Compound, Space group, Method, Electronic permittivity by r2SCAN, experiment
TiZrS6, "Pm, #6", DFT (r2SCAN), 8.23, -
AlN, "Pa-3, #205", DFT (r2SCAN), 5.23, AlN (P63mc): electronic permittivity = 4.6
LiVWO6, Cm, DFT (r2SCAN), 4.15, -